{"formula": "Ca3PdIn3Ge2", "sg": "P-62m", "xc": "GAM", "DOS within ~0.2 eV of E_F [states/eV per atom]": 0.280}
{"formula": "Zn2PtZr(110) slab", "sg": "F-43m", "case": "d_slab = 8.9 Å", "xc": "DFT-r2SCAN", "DOS within ~0.2 eV of E_F [states/eV per atom]": 0.688}
{"formula": "AlGaZn2Ca", "sg": "Imm2", "xc": "vdW-DF-cx", "DOS within ~0.2 eV of E_F [states/eV per atom]": 0.354}
{"formula": "SnV", "case": "(10-11)-cut slab, roughly 8 Å in thickness, outermost Sn sites occupied by Ge", "xc": "DFT-r2SCAN", "remark": "doubtful", "DOS within ~0.2 eV of E_F [states/eV per atom]": 0.647, "spin polarization around the Fermi energy [%]": 18.60, "maximum local spin moment [μB]": 2.342}
{"formula": "Al2Cu2Ca", "sg": "I4/mmm", "xc": "HISS", "remark": "doubtful", "DOS within ~0.2 eV of E_F [states/eV per atom]": 0.350}
{"formula": "Ga4PdIr2Ba(11-20) slab", "sg": "R-3m", "case": "d_slab = 8.5 Å", "xc": "DFT-PBEsol", "remark": "doubtful", "DOS within ~0.2 eV of E_F [states/eV per atom]": 0.511}
{"formula": "Al6Ag5(100) slab", "sg": "C2/m", "case": "d_slab = 9.3 Å", "xc": "MS0", "DOS within ~0.2 eV of E_F [states/eV per atom]": 0.254}
{"formula": "ZnPdRhY(110) slab", "sg": "F-43m", "case": "d_slab = 6.8 Å", "xc": "HLE17", "remark": "doubtful", "DOS within ~0.2 eV of E_F [states/eV per atom]": 0.547}
{"formula": "PdYBC", "case": "(100)-cut slab, roughly 9 angstroms thick, using the ordered phase's crystallographic axes, outermost palladium atoms replaced by platinum", "xc": "rev-vdW-DF2", "DOS within ~0.2 eV of E_F [states/eV per atom]": 0.267}
{"formula": "SnSi4C3Ge2", "sg": "Imm2", "case": "free-standing 2D crystal, thickness of 2 layers", "xc": "rev-vdW-DF2", "DOS within ~0.2 eV of E_F [states/eV per atom]": 0.181}
{"formula": "Pd2NiAu", "sg": "R-3m", "case": "(11-20) surface, 4.1 Å film", "xc": "AM05", "DOS within ~0.2 eV of E_F [states/eV per atom]": 1.509, "spin polarization around the Fermi energy [%]": -68.93, "maximum local spin moment [μB]": 0.973}
{"formula": "Ga3InN2Sb2", "sg": "R3m", "xc": "DFT-PBEsol", "DOS within ~0.2 eV of E_F [states/eV per atom]": 0.249}